Simulation summary

Al3BP3Sb [Pmm2], on the lattice of Al3BP3As
functional: HSE06
mean density of states in a window of roughly ±0.4 eV centred on EF: 0.043 states/eV per atom

Cu2FeCl4 [#121]
functional: r2SCAN
E_form: -0.8 eV per atom